First-principles data

| Compound | System | Method | Remark | log10(equilibrium coverage) of the molecularly adsorbed species at 250 °C, as a fraction of sites and with reactions neglected |
|---|---|---|---|---|
| a-SiO2 (4.1 OH/nm²) | (cyclopentadienyl)tris(dimethylamido)hafnium adsorbed on a full inhibitor layer of butylphosphonic acid (bound by BuPO3H2 + OH* → PC4H10O3* + H2O; 3.4 per nm²), 1.45 nm² cell, gas at 10 Pa | transition-state theory on HSE06-D3(BJ)//r2SCAN+rVV10 | not checked against measurements; one patch of a glass that a learned potential made; the slab has a lower form; with estimated vibrations | -8.9 |